Calculated properties

At the LC-ωPBE-D3(BJ)/SMD//B3LYP-D4 with no outer waters level, the aqueous conversion of [Ti(C6H4O2)2(OH)2]²⁻ (distorted octahedral, singlet, ligand bound by 4 phenolic O) to [Ti(C6H4O2)(C6H5O2)(OH)3]²⁻ (octahedral, singlet, ligand bound by 3 phenolic O, protonated at phenolic O) (balanced by liquid water; ligand, in any protonation state: catecholate) (remark: not checked against measurements) shows a standard-state Gibbs free energy change (25 °C) of 30.3 kJ mol⁻¹.
At the LC-ωPBE-D3(BJ)/SMD//B3LYP-D4 with no outer waters level, the aqueous conversion of [Zr(C4H5NO4)(OH)2(H2O)2] (pentagonal bipyramidal, singlet, ligand bound by 1 amine N and 2 carboxyl O) to [Zr(C4H5NO4)(OH)2(H2O)3] (dodecahedral, singlet, ligand bound by 1 amine N and 2 carboxyl O) (balanced by liquid water; ligand, in any protonation state: iminodiacetate) (remark: not checked against measurements) shows a standard-state Gibbs free energy change (25 °C) of 26.1 kJ mol⁻¹.
According to LC-ωPBE-D3(BJ)/SMD//B3LYP-D4 with no outer waters, the aqueous conversion of [Hf(C2H5O2)(OH)(H2O)6]²⁺ (dodecahedral, singlet, ligand bound by 1 alcohol O, protonated at alcohol O) to [Hf(C2H5O2)(OH)(H2O)5]²⁺ (pentagonal bipyramidal, singlet, ligand bound by 1 alcohol O, protonated at alcohol O) (balanced by liquid water; ligand, in any protonation state: ethylene glycol) (remark: not checked against measurements) has a standard-state Gibbs free energy change (25 °C) of -14.0 kJ mol⁻¹.
According to ωB97M-V/SMD//B3LYP-D4 with 12 explicit outer waters and a learned potential's vibrations, the aqueous conversion of [Pt(C2H6NO)(H2O)2]⁺ (square planar, singlet, ligand bound by 1 alcohol O and 1 amine N) to [Pt(C2H7NO)(OH)(H2O)]⁺ (square planar, singlet, ligand bound by 1 alcohol OH and 1 amine N, protonated at coordinated alcohol O) (balanced by liquid water; ligand, in any protonation state: ethanolamine) (remark: not checked against measurements; unsure by about 10 kJ/mol) has a standard-state Gibbs free energy change (25 °C) of 9.0 kJ mol⁻¹.
According to ωB97M-V/SMD//B3LYP-D4 with no outer waters, the aqueous conversion of [Ce(C10H12N2O8)(H2O)2] (distorted dodecahedral, singlet, ligand bound by 2 amine N and 4 carboxyl O) to [Ce(C10H12N2O8)(H2O)] (pentagonal bipyramidal, singlet, ligand bound by 2 amine N and 4 carboxyl O) (balanced by liquid water; ligand, in any protonation state: ethylenediaminetetraacetate) (remark: not checked against measurements) has a standard-state Gibbs free energy change (25 °C) of 15.4 kJ mol⁻¹.
According to PBE0-D3(BJ)/SMD//B3LYP-D4 with no outer waters, the aqueous conversion of [Bi(SO4)2(H2O)6]⁻ (distorted dodecahedral, singlet, ligand bound by 2 sulfuryl O) to [Bi(SO4)2(H2O)4]⁻ (pentagonal bipyramidal, singlet, ligand bound by 3 sulfuryl O) (balanced by liquid water; ligand, in any protonation state: sulfate) (remark: not checked against measurements) has a standard-state Gibbs free energy change (25 °C) of 4.7 kJ mol⁻¹.
At the ωB97M-V/SMD//B3LYP-D4 with no outer waters level, the aqueous conversion of [Pb(C3H3O4)(H2O)3]⁺ (roughly square pyramidal, singlet, ligand bound by 2 carboxyl O, protonated at carboxyl O) to [Pb(C3H3O4)(H2O)2]⁺ (seesaw, singlet, ligand bound by 2 carboxyl O, protonated at carboxyl O) (balanced by liquid water; ligand, in any protonation state: malonate) (remark: not checked against measurements) shows a standard-state Gibbs free energy change (25 °C) of -0.9 kJ mol⁻¹.
According to LC-ωPBE-D3(BJ)/SMD//B3LYP-D4 with no outer waters, the aqueous conversion of [MoO2(C3H2O4)(C3H3O4)(H2O)]⁻ (distorted octahedral, singlet, ligand bound by 3 carboxyl O, protonated at carboxyl O) to [MoO2(C3H2O4)(C3H3O4)]⁻ (octahedral, singlet, ligand bound by 4 carboxyl O, protonated at carboxyl O) (balanced by liquid water; ligand, in any protonation state: malonate) (remark: not checked against measurements) has a standard-state Gibbs free energy change (25 °C) of -6.8 kJ mol⁻¹.
At the r2SCAN-D4/SMD//B3LYP-D4 with no outer waters level, the aqueous conversion of [Ge(C4H3O5)(OH)3]²⁻ (trigonal bipyramidal, singlet, ligand bound by 1 alcohol O and 1 carboxyl O) to [Ge(C4H3O5)(OH)3(H2O)]²⁻ (octahedral, singlet, ligand bound by 1 alcohol O and 1 carboxyl O) (balanced by liquid water; ligand, in any protonation state: L-malate) (remark: not checked against measurements) shows a standard-state Gibbs free energy change (25 °C) of 18.9 kJ mol⁻¹.
According to LC-ωPBE-D3(BJ)/SMD//B3LYP-D4 with no outer waters, the aqueous conversion of [Ni(NH3)(H2O)5]³⁺ (octahedral, doublet) to [Ni(NH3)(H2O)5]³⁺ (octahedral, quartet) (remark: not checked against measurements) has a standard-state Gibbs free energy change (25 °C) of 73.8 kJ mol⁻¹.
At the r2SCAN-D4/SMD//B3LYP-D4 with no outer waters level, the aqueous conversion of [Pb(C3H4N2)2(H2O)4]²⁺ (distorted pentagonal pyramidal, singlet, ligand bound by 2 ring N, protonated at ring N ×2) to [Pb(C3H4N2)2(H2O)2]²⁺ (seesaw, singlet, ligand bound by 2 ring N, protonated at ring N ×2) (balanced by liquid water; ligand, in any protonation state: pyrazole) (remark: not checked against measurements) shows a standard-state Gibbs free energy change (25 °C) of -7.5 kJ mol⁻¹.
According to ωB97M-V/SMD//B3LYP-D4 with no outer waters, the aqueous conversion of [Pb(H3SiO4)(OH)(H2O)2] (seesaw, singlet, ligand bound by 1 O, protonated at O ×3) to [Pb(H3SiO4)(OH)(H2O)] (trigonal pyramidal, singlet, ligand bound by 1 O, protonated at O ×3) (balanced by liquid water; ligand, in any protonation state: silicate) (remark: not checked against measurements) has a standard-state Gibbs free energy change (25 °C) of -5.8 kJ mol⁻¹.